Calculated properties

compound & symmetry & theory & theoretical band gap E$_g$ [eV] & experiment \\
\hline
In$_4$GeAs$_2$Te & I$\bar{4}$2m, No. 121 & hybrid DFT (HSE06) & 0.33 & - \\
Bi$_2$In$_4$S$_9$ & P2$_1$/m, No. 11 & hybrid DFT (HSE06) & 2.47 & - \\
Tl$_2$ZrSeS$_2$ & P2$_1$/m, No. 11 & HSE06+D3 & 1.06 & - \\
Nb$_{12}$WO$_{33}$ & C2, No. 5 & DFT (r2SCAN) & 2.50 & - \\
LiSbF$_6$ (lithium antimony hexafluoride) & R$\bar{3}$, No. 148 & r2SCAN+rVV10 & 6.22 & - \\
Zr$_2$InN MAX phase & - & DFT (LDA) & 0.00 & - \\
PbHg$_7$Zn$_8$S$_{16}$ & P1, No. 1 & r2SCANh & 1.45 & - \\
Hg$_8$Zn$_7$TiO$_{16}$ & C2/m, No. 12 & r2SCANh & 0.00 & - \\
Pb$_{27}$Ti$_2$RuO$_{33}$ & P1, No. 1 & hybrid DFT (HSE06) & 2.04 & - \\
ThHf$_2$N$_4$ & Pnma, No. 62 & hybrid DFT (HSE06) & 1.07 & - \\
PbCuAsO4 & P-1 & DD-RSH-CAM with spin-orbit coupling & 4.35 & - \\
CdZnTeSe & R3m, No. 160 & HSE06+D3 & 1.72 & - \\
Ba$_2$SrTeO$_6$ & R$\bar{3}$, No. 148 & hybrid DFT (HSE06) & 5.38 & - \\
BiMg$_2$O$_4$ & Fd$\bar{3}$m, No. 227 & hybrid DFT (HSE06) & 0.73 & - \\
Ba4Nb14O23 & Cmmm & hybrid DFT (HSE06) & 0.00 & - \\
Bi$_2$Te$_3$ (dibismuth tritelluride) & C2/m, No. 12 & hybrid DFT (HSE06) & 0.54 & Bi2Te3 (rhombohedral, R-3m): band gap = 0.14 eV \\